crystal & symmetry & system & theory & calculated max. energy gap near EF [eV] & calculated gap between the highest occupied and lowest unoccupied levels [eV] \\
\hline
ordered GeSe0.25Te0.75 & Cm, No. 8 & neutral Se antisite on the Te site (SeTe) (site 1 of 2), cell size N_atoms = 24 & hybrid DFT (HSE06) & 0.667 & 0.667 \\